Calculated properties

Crystal	System	Functional	Remark	Shift on doping of the fourth-lowest level into which the valence band edge splits [eV]	Spectral weight of the fourth-lowest level into which the valence band edge splits [%]
Ge (Fd-3m) substitutionally doped with 1.4×10²¹ cm⁻³ O (3.12 at.%)	periodic array of neutral dopants, at the undoped r2SCAN lattice, site symmetry mm2, no spin-orbit coupling, conduction band edge taken at L	TASK on r²SCAN geometries	not checked against measurements; the host is distorted throughout the cell; another form is close in energy, and other methods may prefer it; its carriers are neither clearly free nor bound; the valence band edge is ill-defined	0.774	25